| crystal | case | functional | remark | energy of the transition state less that on the clean surface, both relative to the gas [eV] |
|---|---|---|---|---|
| reaction Ru(C2H5)Cp(CO)2* → Ru(C2H5)Cp(CO)* + CO* on Ru(10-15) precovered with 8.9 CO per nm² | 1.69 nm² cell | RPBE//rev-vdW-DF2 | it binds differently on the clean surface | 3.15 |